First-principles data

DFT-LDA run on CaMgAg₄Au in I4̄m2, #119 finished: density of states within about 0.4 eV of the Fermi level = 0.381 states/eV per atom
HSE06 hybrid DFT run on molybdenum phosphide (MoP) in P3m1, #156, Pb-for-Mo substitution, 1 in 18 finished: density of states within about 0.4 eV of the Fermi level = 0.332 states/eV per atom
GFN1-xTB (tight binding) run on Nb₂W₂Se₇Te in P1, #1, S-for-Se substitution (site 3 of 7), 1 in 14 finished: density of states within about 0.4 eV of the Fermi level = 0.633 states/eV per atom
optB86b-vdW+U run on rhombohedral perovskite LaCuO₃, Cl-for-O substitution, 1 in 24 finished: density of states within about 0.4 eV of the Fermi level = 0.287 states/eV per atom
r2SCAN meta-GGA run on Sc₂Rh₄TlAl in P4/mmm, #123 finished: density of states within about 0.4 eV of the Fermi level = 0.270 states/eV per atom
HSE06 hybrid DFT run on La₂Au₄GaSi₃ in C222, #21, In-for-Si substitution (4-fold site), 1 in 9 finished: density of states within about 0.4 eV of the Fermi level = 0.274 states/eV per atom
r2SCAN meta-GGA run on La₂AgIr₃Ge₄ in C222, #21, Mn-for-Ir substitution (4-fold site), 1 in 9 finished: density of states within about 0.4 eV of the Fermi level = 0.538 states/eV per atom, spin polarisation near the Fermi level = -2.08 %, net spin moment of the cell = 4.015 μB, largest spin moment on one atom = 4.206 μB
HSE06 hybrid DFT run on Mn5Si3-type Zr5Si3 in P63/mcm, Ru substituting for Zr (8-fold site), 10% Ru finished: density of states within about 0.4 eV of the Fermi level = 0.391 states/eV per atom
MS-PBEl run on A15 Mo3Al in Pm-3n, Nb substituting for Al, 12.5% Nb finished: density of states within about 0.4 eV of the Fermi level = 0.486 states/eV per atom
r2SCAN meta-GGA run on Ca₂SnSb₂ in C2/m, #12 finished: density of states within about 0.4 eV of the Fermi level = 0.348 states/eV per atom
r2SCAN-L run on Ir₃InAl₂ in P4/mmm, #123 finished: density of states within about 0.4 eV of the Fermi level = 0.254 states/eV per atom
HSE06 hybrid DFT run on Fe₂Si₃ in P3̄m1, #164, neutral missing Si atom (11-fold site), 30-atom cell finished: density of states within about 0.4 eV of the Fermi level = 0.452 states/eV per atom
r2SCAN meta-GGA run on Sn₄BiTe₅ in I4/m, #87 finished: density of states within about 0.4 eV of the Fermi level = 0.415 states/eV per atom
HSE06 hybrid DFT run on SmPdP in P6₃/mmc, #194 finished: density of states within about 0.4 eV of the Fermi level = 0.859 states/eV per atom, spin polarisation near the Fermi level = 86.40 %, largest spin moment on one atom = 5.189 μB
r2SCAN meta-GGA run on Ta₂Rh₅Ni in Pbam, #55, neutral missing Rh atom (site 3 of 3), 32-atom cell finished: density of states within about 0.4 eV of the Fermi level = 0.631 states/eV per atom
r2SCAN meta-GGA run on NiSbAs in Pmn21, neutral Ni-on-As antisite, 24-atom cell finished: density of states within about 0.4 eV of the Fermi level = 0.420 states/eV per atom